Calculated properties

With HSE06+D3, we obtain for thallous sulfide (space group P6₃/mmc) an E_f of -0.32 eV/atom. As measured, Tl2S (anti-CdI2 type) has a formation enthalpy of -97 kJ/mol.
Calculations on Co₃As (space group Cmcm) with r2SCAN yield a calculated density of 9.06 g cm⁻³, a formation energy with respect to competing phases of 248 meV/atom, a cohesive energy of 4.12 eV/atom and a total DOS at the Fermi energy of 0.71 per eV per atom.
With r2SCAN, we obtain for the (131) facet of lanthanum trialuminide (space group Cmcm) a surface formation energy of 0.98 J/m2.
Calculations on Sc₂Ti₃O₉ (space group C2/c) with HSE06 yield a theoretical electronic band gap of 4.29 eV.